Calculated properties

r2SCAN run on WMoTe4 in Pmma (remark: doubtful) finished: me* = 0.49 mₑ
RPBE run on NiFe in P-6m2, (11-20) slab, 3.7-Å-thick slab finished: magnetic moment = 1.8 μB/atom
PBE run on ordered Ga0.5Al0.5As0.5Sb0.5 in P3m1, (11-20) slab, 8.4-Å-thick slab finished: electron affinity = 3.9 eV
PBEsol run on LaAlO3 in I4/mcm, Hg dopant on an Al site (HgAl), site fraction 1/8 finished: unit-cell edge length a = 5.417 angstrom, lattice constant c = 7.762 angstrom, ⟨d⟩ from the doped site to its 6 NNs = 2.162 angstrom, change in cell volume per atom = 5.240 %
r2SCAN run on NiRu3Al4 in Im-3m finished: formation energy from the elements = -0.8 eV per atom
PBEsol run on BiSeCl in Pnma, neutral Cl vacancy (VCl), 24 atoms per supercell, pure elements as reference finished: E_f = 2.5 eV
PBE run on ordered GaSb0.25As0.75 in P-43m finished: bulk elastic modulus = 55 GPa
PBEsol run on SrGaAl, slab model of the (11-20) surface, ca. 11 Å thick, outermost aluminum exchanged for indium finished: DOS within ~0.2 eV of EF = 0.799 states/eV per atom
SevenNet-0 (machine-learned potential) run on Hf6Ni16Ge7 in Fm-3m, Sn substituting for Ge (site 2 of 2), 1 in 7 finished: energy of substitution = 0.6 eV
PBE run on ordered In0.5Ga0.5N, slab model of the (11-20) surface, ~8 Å thick, indexed on the ordered crystal's axes, outermost In replaced by Y finished: electron affinity = 2.4 eV
PET-OMat-S (machine-learned potential) run on Mo2Pt3Pd in Pmm2 finished: atomic volume = 15 A^3/atom
PBEsol run on hexagonal close-packed Pb, (0001) slab, 11.7-Å-thick slab finished: work function φ = 3.8 eV [observed: Pb (Fm-3m): work function = 3.94 eV (contact potential)]
PBE run on ordered Si0.5Ge0.5 in P2_1/m, Ga dopant on a Si site (GaSi) (next to 1 Ge and 3 Si), biaxial ε∥ = -1.2% in (001) ({110} in cubic indices), 25% Ga finished: unit-cell edge length a = 5.532 angstrom, lattice parameter b = 3.925 angstrom, lattice constant c = 8.176 angstrom, ⟨d⟩ from the doped site to its 4 NNs = 2.453 angstrom, change in cell volume per atom = 2.327 %
PBEsol run on 2H-InAs, (10-10) slab, 3.7-Å-thick slab finished: valence band maximum below the vacuum level = 5.1 eV [observed: InAs (F-43m): ionisation energy = 5.31 eV (photothreshold)]
HSE06@PBE run on ordered In0.5Ga0.5AlO3 in R3 finished: calculated largest gap near EF = 4.479 eV, calculated electronic gap between occupied and empty levels = 4.479 eV
PBE+D3(BJ) run on In2TeSe in R3m finished: atomic volume = 32 A^3/atom